crystal, symmetry, method, result
SrPdIn4, #63, r²SCAN, share of sunlight that a flat surface absorbs 28 %; plasmonic quality −ε1/ε2 at 300 nm 0.75; reflectance at 300 nm 56 %; transmittance of daylight through a film 10 nm thick 24 %
Pd3PbBi, #187, r²SCAN+rVV10, share of sunlight that a flat surface absorbs 35 %; plasmonic quality −ε1/ε2 at 532 nm 0.42; reflectance at 532 nm 60 %; transmittance of daylight through a film 10 nm thick 26 %; contrast of the reflectance between polarisations at 532 nm 9 points; ratio of the second-greatest to the greatest of the three principal plasma energies 1
CaCuGa, Pnma, r²SCAN, share of sunlight that a flat surface absorbs 37 %; plasmonic quality −ε1/ε2 at 250 nm 0.29; reflectance at 250 nm 40 %; transmittance of daylight through a film 10 nm thick 26 %; contrast of the reflectance between polarisations at 250 nm 6 points; ratio of the second-greatest to the greatest of the three principal plasma energies 0.96
Sc2Pt, #62, r²SCAN, share of sunlight that a flat surface absorbs 49 %; plasmonic quality −ε1/ε2 at 633 nm 0.01; reflectance at 633 nm 53 %; transmittance of daylight through a film 10 nm thick 31 %; contrast of the reflectance between polarisations at 633 nm 3 points; ratio of the second-greatest to the greatest of the three principal plasma energies 0.88
half-Heusler VNiSb, -, r²SCAN, share of sunlight that a flat surface absorbs 55 %; plasmonic quality −ε1/ε2 at 555 nm 0.00; reflectance at 555 nm 42 %; transmittance of daylight through a film 10 nm thick 26 %; contrast of the reflectance between polarisations at 555 nm 0 points
CaMg5B4, #187, r²SCAN, share of sunlight that a flat surface absorbs 25 %; plasmonic quality −ε1/ε2 at 633 nm 0.35; reflectance at 633 nm 73 %; transmittance of daylight through a film 10 nm thick 22 %; contrast of the reflectance between polarisations at 633 nm 23 points
SrIn2, #194, r²SCAN, share of sunlight that a flat surface absorbs 40 %; plasmonic quality −ε1/ε2 at 532 nm 0.53; reflectance at 532 nm 68 %; transmittance of daylight through a film 10 nm thick 14 %; contrast of the reflectance between polarisations at 532 nm 12 points
Li2Mg2AgGa5, P42/m, r²SCAN, share of sunlight that a flat surface absorbs 17 %; plasmonic quality −ε1/ε2 at 300 nm 2.07; reflectance at 300 nm 77 %; transmittance of daylight through a film 10 nm thick 14 %; contrast of the reflectance between polarisations at 300 nm 2 points; ratio of the second-greatest to the greatest of the three principal plasma energies 0.98
B2 CaCd, #221, r²SCAN, share of sunlight that a flat surface absorbs 30 %; plasmonic quality −ε1/ε2 at 250 nm 0.92; reflectance at 250 nm 50 %; transmittance of daylight through a film 10 nm thick 38 %
LuGe3, #63, r²SCAN+rVV10, share of sunlight that a flat surface absorbs 33 %; plasmonic quality −ε1/ε2 at 633 nm 0.38; reflectance at 633 nm 67 %
HfTe3, #11, r²SCAN+rVV10, share of sunlight that a flat surface absorbs 57 %; plasmonic quality −ε1/ε2 at 1550 nm 0.31; reflectance at 1550 nm 45 %; contrast of the reflectance between polarisations at 1550 nm 55 points
SrPd4B, #62, r²SCAN, share of sunlight that a flat surface absorbs 41 %; plasmonic quality −ε1/ε2 at 633 nm 0.34; reflectance at 633 nm 57 %; transmittance of daylight through a film 10 nm thick 30 %; contrast of the reflectance between polarisations at 633 nm 8 points; ratio of the second-greatest to the greatest of the three principal plasma energies 0.71
Sr2ZnSiC6, #187, r²SCAN, share of sunlight that a flat surface absorbs 57 %; plasmonic quality −ε1/ε2 at 800 nm 0.00; reflectance at 800 nm 34 %; transmittance of daylight through a film 10 nm thick 44 %; contrast of the reflectance between polarisations at 800 nm 11 points
tetragonal GeP, -, r²SCAN, share of sunlight that a flat surface absorbs 38 %; plasmonic quality −ε1/ε2 at 800 nm 0.20; reflectance at 800 nm 58 %; transmittance of daylight through a film 10 nm thick 29 %; contrast of the reflectance between polarisations at 800 nm 30 points
MgTi2B2O2, R-3m, r²SCAN+rVV10, share of sunlight that a flat surface absorbs 52 %; plasmonic quality −ε1/ε2 at 633 nm 0.00; reflectance at 633 nm 37 %; contrast of the reflectance between polarisations at 633 nm 10 points
SrPdCd2, #63, r²SCAN, share of sunlight that a flat surface absorbs 33 %; plasmonic quality −ε1/ε2 at 532 nm 0.73; reflectance at 532 nm 60 %; transmittance of daylight through a film 10 nm thick 40 %; contrast of the reflectance between polarisations at 532 nm 13 points
BaPd2Si2, #139, r²SCAN, share of sunlight that a flat surface absorbs 40 %; plasmonic quality −ε1/ε2 at 633 nm 0.81; reflectance at 633 nm 68 %; transmittance of daylight through a film 10 nm thick 43 %; contrast of the reflectance between polarisations at 633 nm 2 points; mean ε2 of the transitions between bands from 800 to 2500 nm 15.5
Li3CuZn5, #164, r²SCAN, share of sunlight that a flat surface absorbs 23 %; plasmonic quality −ε1/ε2 at 300 nm 1.26; reflectance at 300 nm 64 %; transmittance of daylight through a film 10 nm thick 27 %; contrast of the reflectance between polarisations at 300 nm 4 points; ratio of the second-greatest to the greatest of the three principal plasma energies 0.95
antiperovskite Ni3GaC, -, r²SCAN, share of sunlight that a flat surface absorbs 51 %; plasmonic quality −ε1/ε2 at 532 nm 0.00; reflectance at 532 nm 37 %; transmittance of daylight through a film 10 nm thick 42 %; contrast of the reflectance between polarisations at 532 nm 0 points
Heusler ScPd2In, Fm-3m, r²SCAN, share of sunlight that a flat surface absorbs 39 %; plasmonic quality −ε1/ε2 at 633 nm 0.68; reflectance at 633 nm 51 %; transmittance of daylight through a film 10 nm thick 53 %
PdPtTe4, P2/m, r²SCAN+rVV10, share of sunlight that a flat surface absorbs 31 %; plasmonic quality −ε1/ε2 at 300 nm 0.22; ratio of the second-greatest to the greatest of the three principal plasma energies 0.96
LuGaH, #63, r²SCAN+rVV10, share of sunlight that a flat surface absorbs 46 %; plasmonic quality −ε1/ε2 at 633 nm 0.01; reflectance at 633 nm 52 %; transmittance of daylight through a film 10 nm thick 35 %; contrast of the reflectance between polarisations at 633 nm 11 points
CaPd2Zn3, P6/mmm, r²SCAN, share of sunlight that a flat surface absorbs 29 %; plasmonic quality −ε1/ε2 at 532 nm 1.52; reflectance at 532 nm 68 %; transmittance of daylight through a film 10 nm thick 44 %; contrast of the reflectance between polarisations at 532 nm 27 points
Ta3Al5C2, #164, r²SCAN, share of sunlight that a flat surface absorbs 27 %; plasmonic quality −ε1/ε2 at 532 nm 0.56; reflectance at 532 nm 73 %; transmittance of daylight through a film 10 nm thick 8 %